Formula & System & Functional & Remark & Thermodynamic transition level ε(-3/-4) relative to the 4H-SiC valence band maximum [eV] \\
\hline
a Si vacancy near the interface of nitrided SiO2 on the polar faces of 4H-SiC & 3.2 Å into the 4H-SiC from interface 1, the Si face, (0001), of 4H-SiC against nitrided SiO2, at a site bonded to 4 C & HISS & one site in one model; one charge is only metastable; the same calculation in HSE06 missed its lab check & 3.72 \\